r2SCANh gives Na2TlIrF6 (R3, rhombohedral) a net magnetic moment μ of 0.00 μB per atom.
r²SCAN gives Li2NiGa (F-43m, cubic) a net magnetic moment μ of 0.00 μB per atom.
r²SCAN gives Li3IrAl2 (P-3m1) a net magnetic moment μ of 0.00 μB per atom.
r²SCAN predicts that Ba2NCl (R-3m, rhombohedral) has a net magnetic moment μ of 0.00 μB per atom.
HSE06 gives GaSbO4 (Cmmm) a net magnetic moment μ of 0.00 μB per atom.
r2SCAN+rVV10 gives zinc blende manganese selenide a net magnetic moment μ of 0.00 μB per atom.
PBE predicts that Y3GaGe2 (Cmcm) has a net magnetic moment μ of 0.00 μB per atom.
r²SCAN gives barium tellurite (BaTeO3) (Ama2, orthorhombic) a net magnetic moment μ of 0.00 μB per atom.
r2SCAN+rVV10 predicts that Ti2GaH (I4/mcm, tetragonal) has a net magnetic moment μ of 0.00 μB per atom.
PBEsol gives LiSn2 (P4/mmm, tetragonal) a net magnetic moment μ of 0.00 μB per atom.
r²SCAN predicts that BaAuGa (P-6m2) has a net magnetic moment μ of 0.00 μB per atom.
r2SCAN+rVV10 predicts that SrLaI4 (C2/c) has a net magnetic moment μ of 0.00 μB per atom.
r2SCAN+rVV10 gives PbTiO3 (R3m) a net magnetic moment μ of 0.00 μB per atom.
r²SCAN gives MgNbPt (F-43m, cubic) a net magnetic moment μ of 0.00 μB per atom.
r²SCAN predicts that OsReO6 (P4/mmm, tetragonal) (remark: the magnetic order is undecided) has a net magnetic moment μ of 0.00 μB per atom.
PBEsol predicts that Mo2H (P-31m, trigonal) has a net magnetic moment μ of 0.00 μB per atom.
r²SCAN gives Ti3Mo2 (I4/mmm, tetragonal) a net magnetic moment μ of 0.12 μB per atom.
r2SCAN+rVV10 predicts that Na2O2 (P63/mmc) has a net magnetic moment μ of 0.00 μB per atom.
vdW-DF3-opt2 gives In4NbMoS4 (P-6m2, hexagonal) a net magnetic moment μ of 0.00 μB per atom.
r2SCAN+rVV10 predicts that O3-NaRhO2 has a net magnetic moment μ of 0.00 μB per atom.
PBE predicts that PdPb2 (Pa-3, cubic) has a net magnetic moment μ of 0.00 μB per atom.
PBE gives MgGa3 (Pm-3m) a net magnetic moment μ of 0.00 μB per atom.
r2SCAN+rVV10 gives Ni2AsPo2 (P63/mmc) a net magnetic moment μ of 0.00 μB per atom.
r2SCAN+rVV10 gives AlHfTe (P4/nmm) a net magnetic moment μ of 0.00 μB per atom.